Simulation summary

| Compound | Symmetry | Functional | MLFF Reuss bound on the bulk modulus at T = 300 K [GPa] | experimental value |
|---|---|---|---|---|
| Tl2TeSe4 | #31 | a learned potential, Reuss's bound at 300 K, on a structure that the potential relaxed and DFT didn't | 22.2 | - |
| LiSiBO4 | #82 | PET-MAD, Reuss's bound at 300 K, on a structure that the potential relaxed and DFT didn't | 88.6 | - |
| Mg(BF4)I | #138 | a learned potential, Reuss's bound at 300 K, on a structure that the potential relaxed and DFT didn't | 31.9 | - |
| Sr2Cr(BO3)2 | #12 | a learned potential, Reuss's bound at 300 K, on a structure that the potential relaxed and DFT didn't | 78.6 | - |
| NaIn5Se5S3 | #160 | a learned potential, Reuss's bound at 300 K, on a structure that the potential relaxed and DFT didn't | 58 | - |
| LiTcO4 | Fd-3m | a learned potential, Reuss's bound at 300 K, on a structure that the potential relaxed and DFT didn't | 38.8 | - |
| GaBO3 | R-3c | PET-OMAD, Reuss's bound at 300 K (on a structure that the potential relaxed and DFT didn't) | 191 | - |
| CrReO4F2 | #1 | PET-OMat, Reuss's bound at 300 K (on a structure that the potential relaxed and DFT didn't) | 39 | - |
| LaMgAl2 | Cmcm | a learned potential, Reuss's bound at 300 K, on a structure that the potential relaxed and DFT didn't | 57.4 | - |
| spinel magnesium chromite | - | PET-OMat, Reuss's bound at 300 K, on a structure that the potential relaxed and DFT didn't | 158.6 | bulk modulus 189 GPa (spinel) |
| NbSbO4F2 | #24 | PET-OMAD, Reuss's bound at 300 K (on a structure that the potential relaxed and DFT didn't) | 79 | - |
| MnMo2O7 | #148 | a learned potential, Reuss's bound at 300 K, on a structure that the potential relaxed and DFT didn't | 9.3 | - |
| Sm2WSiO8 | I-4m2 | a learned potential, Reuss's bound at 300 K, on a structure that the potential relaxed and DFT didn't | 135.9 | - |
| BeB2C2 | #9 | a learned potential, Reuss's bound at 300 K, on a structure that the potential relaxed and DFT didn't | 135.8 | - |
| corundum-type cobalt(III) oxide | - | PET-OMAD, Reuss's bound at 300 K (on a structure that the potential relaxed and DFT didn't) | 261 | - |
| dysprosium metaborate | #1 | a learned potential, Reuss's bound at 300 K, on a structure that the potential relaxed and DFT didn't | 52.6 | - |